We ran LAK on r2SCAN geometries on an O atom (bonded to 3 Ga; 2.89 Å from the defect) at an O vacancy (charge 0; the missing O was bonded to 1 In and 2 Ga; nearest metals Ga at 1.4 Å, In at 2.0 Å, Ga at 2.7 Å, Ga at 2.9 Å and Ga at 3.3 Å) in a-In-Ga-O (cation ratio In:Ga = 1:5) (remark: such values missed their lab check; a learned potential made the glass) and found that its ¹⁷O quadrupolar coupling constant C_Q is 5.11 MHz.
When an In atom (with a share of the trapped electrons; neighbours O at 2.15, 2.18, 2.19 and 2.32 Å; nearest metal In at 2.88 Å; 2.01 Å from the defect) at an O vacancy (charge 0; the missing O was bonded to 3 In; nearest metals In at 1.8 Å, In at 2.0 Å, In at 2.6 Å, In at 3.5 Å and In at 3.8 Å) in amorphous-phase In2O3 is calculated with LAK on r2SCAN geometries (remark: such values missed their lab check, which had only other elements; a learned potential made the glass; the structure isn't a minimum in HSE06; the sign means little, as η is near 1), the indium-115 quadrupolar coupling C_Q is 233 MHz and the electric field gradient asymmetry parameter is 0.95.
When a surface O atom (bonded to Hf, and to W of the adsorbate; 2.6 Å below the adsorbate-free surface's top heavy atom) beside intact adsorbed WF6 on amorphous HfO2 with 6.7 F per nm² (coverage 0.84 per nm²) is calculated with HSE06 ΔSCF on r2SCAN+rVV10 geometries (remark: its lab check passed, but had no case like this; one small patch, and a learned potential made the glass; the surface is metastable, as it has a lower form; a bond of the surface opens), the O 1s BE (vs. E_vac of the adsorbate-free surface, one-point calibration to experiment) is 536.67 eV and the O 1s CLS relative to the substrate component is 1.05 eV.
We ran LC-ωPBE-D3(BJ)/SMD//B3LYP-D4 on the aqueous cleavage of the Sn-O bond of Sn(CH3)(OH)2-OSn(OH)2CH3 (a cluster model of a tin-oxo resist) by H2PO4⁻ (3 additional explicit waters, etchant concentration 1 mol/L, via initial coordination of the entering group to the metal) (remark: this method missed its lab check; the change with temperature is unreliable; rough, as its top isn't a saddle; the metal has fewer neighbors than in many solids, so may react far more easily than its film; the metal may hold too few waters; ωB97M-V's barriers on metals are below measured ones; forms with a further bridge, which can be much lower, were left out) and found that its log10 of the per-bond transition state theory rate in s⁻¹ at 80 °C in 1 M etchant is 9.4 and its log10 of the per-bond transition state theory rate in s⁻¹ at 160 °C in 1 M etchant is 10.2.
When random substitution of iridium by tin in Ir in Fm-3m, No. 225 (concentration of 12.0 per 100 host sites) is calculated with PBEsol, the minimum Sn–Sn nearest-neighbor distance is 2.82 Å, the shortest Sn–Ir distance is 2.64 Å and the minimum Ir–Ir nearest-neighbor distance is 2.62 Å.
We ran PBE0-D3(BJ)//ωB97X-D3(BJ) (ωB97X-V for some structures) on gas-phase silyl group transfer between MoOF4 and SiH2Cl2 producing MoO(SiHCl2)F3 and HF (remark: not checked against measurements) and found that its 298 K activation enthalpy for the singlet channel measured from the separated-reactant asymptote is 179.8 kJ mol⁻¹.
We ran HSE06 on gallium incorporated on the aluminum sublattice paired with a hydrogen interstitial in alpha-Al2O3 (charge 0, spin 1/2, about C3 symmetry, nucleus: Al with 6 O at 1.85 to 1.99 Å, 2.79 Å from the atom with the most spin, mean of 6 alike) (remark: this charge is never the stable one; the isotropic part lacks core polarization) and found that its aluminum-27 A-tensor principal value closest to zero is -1.59 MHz, its intermediate-magnitude principal value of the ²⁷Al hyperfine tensor is -3.41 MHz and its largest-magnitude principal value of the ²⁷Al hyperfine tensor is -3.68 MHz.
When an extra H atom placed interstitially in amorphous In-Ga-Sn-Zn oxide with In:Ga:Sn:Zn = 2:1:1:2 (145-atom supercell, sample 1) is calculated with DD-PBE0 (remark: a learned potential made the glass; the activation energy is too high, to judge by measurements on In-Ga-Zn oxides), the migration energy for long-range transport measured from the global-minimum site, charge state +1 is 1.52 eV.